compound; system; theory; remark; result
clean (-111)-oriented monoclinic HfO2 surface; "F atom (in F5W; bonded to W, and to Hf of the surface; one of 2 alike) of reacted WF6 (split into F5W (on Hf and O) and F (on Hf)), 0.76 nm⁻² coverage"; HSE06 ΔSCF on r²SCAN+rVV10 geometries; "not checked against measurements; other products may be lower"; ΔEB(F 1s) relative to W-bonded F in WF6 gas -3.88 eV
alpha-quartz SiO2(0001) bearing 9.7 geminal silanol groups per square nanometer; "F atom (bonded to O of the surface; accepting an H bond from O) of reacted F2 (split into FHO (with OH from the slab, with no bond to the surface) and F (on Si)), 0.70 nm⁻² coverage"; PBEsol ΔSCF on r²SCAN+rVV10 geometries; "not checked against measurements; other products may be lower; less sure, as electrons probably drifted into a level that the hole pulls down"; ΔEB(F 1s) relative to F-bound F in F2 gas -4.11 eV
clean (100) surface of silicon with p(2×2) ordering of buckled dimers; "F atom (in F3S; bonded to S; F-S 1.75 Å; one of 2 alike) of reacted SF6 (split into F3S (on Si) and 3 × F (on Si)), 0.85 nm⁻² coverage"; PBEsol ΔSCF on r²SCAN+rVV10 geometries; "not checked against measurements; other products may be lower"; ΔEB(F 1s) relative to S-bonded F in SF6 gas -5.54 eV
amorphous Al2O3 with 7.2 OH groups/nm²; "F atom (bonded to Si; F-Si 1.69 Å; one of 3 alike) of intact adsorbed SiF4, 0.90 nm⁻² coverage"; r²SCAN ΔSCF on r²SCAN+rVV10 geometries; "not checked against measurements; one small patch, and a learned potential made the glass; the surface is metastable, as it has a lower form; a bond of the surface opens"; "ΔEB(F 1s) relative to Si-bonded F in SiF4 gas -3.41 eV; F 1s BE shift, initial-state part (reference: F bonded to Si in gas-phase SiF4) -1.60 eV; final-state relaxation contribution to the F 1s chemical shift from fluorine bonded to silicon in the free SiF4 molecule -1.81 eV"
amorphous Si3N4 with 4.3 NH2 and 4.3 NH per nm²; "F atom (bonded to W; one of 5 alike) of intact adsorbed WF6, coverage 0.86 per nm²"; r²SCAN ΔSCF on r²SCAN+rVV10 geometries; "not checked against measurements; one small patch, and a learned potential made the glass; the surface is metastable, as it has a lower form; partly dissociated, with a bond stretched by over 18%; less sure, as electrons probably drifted into a level that the hole pulls down"; "ΔEB(F 1s) relative to W-bonded F in WF6 gas -4.24 eV; final-state relaxation contribution to the F 1s chemical shift from fluorine bonded to tungsten in the free WF6 molecule -1.57 eV"
Ir(111) (clean surface); "F atom (bonded to N; one of 3 alike) of intact adsorbed NF3, 0.98 nm⁻² coverage"; r²SCAN ΔSCF on r²SCAN+rVV10 geometries; "not checked against measurements; at best metastable, as a reacted form is lower"; "F 1s XPS chemical shift referenced to F bonded to N in the free NF3 molecule after addition of the adsorbate-free surface's work function -3.53 eV; initial-state contribution to the F 1s core-level shift relative to F bonded to N in gas-phase NF3, with the work function of the adsorbate-free surface added 0.80 eV; electronic relaxation part of the work-function-corrected fluorine 1s XPS shift vs. F attached to N in NF3 vapour (Φ of the adsorbate-free surface added) -4.33 eV"
Mo(110), with half a layer of O in threefold hollows (2×1); F atom (bonded to 3 Mo of the surface) of adsorbed atomic F, coverage 0.89 per nm²; RPBE ΔSCF on r²SCAN+rVV10 geometries; not checked against measurements; F 1s XPS chemical shift referenced to F bonded to H in the free HF molecule after addition of the adsorbate-free surface's work function -5.09 eV